DFT results

[r²SCAN] In₃Ho₅ in P6₃/mcm, #193: closest Ho–In contact distance = 3.14 angstrom
[r²SCAN+U] SnMnMgLaO₆ in Pc, #7: closest Mn–O contact distance = 1.88 angstrom, closest Sn–O contact distance = 2.03 angstrom, closest Mg–O contact distance = 2.08 angstrom, closest La–O contact distance = 2.31 angstrom
[r²SCAN] Y₂O₂(CO₃) (yttrium dioxycarbonate) in Ama2, #40: closest C–O contact distance = 1.27 angstrom, closest Y–O contact distance = 2.28 angstrom
[r²SCAN+rVV10] WO(Se2O5)(SeO3) in Cc: closest Se–O contact distance = 1.61 angstrom, closest W–O contact distance = 1.72 angstrom